Compound & Space group & Method & r2SCAN electronic dielectric constant \\
\hline
BeNi$_{7}$C$_{32}$O$_{32}$ & No. 146 & r²SCAN & 2.64 \\
Mo2Te3Se & P63/mmc & r²SCAN & 14.87 \\